rev-vdW-DF2 run on Ti(NH) adsorbate on the N/Ti-terminated TiN(100) facet finished: net adsorbate charge (Bader partitioning of the electron density) = 0.02 e, work-function difference between the surface with and without the adsorbate, one adsorbate per 1.07 nm² = 0.01 eV, largest harmonic frequency of the adsorbed species = 3428 cm^-1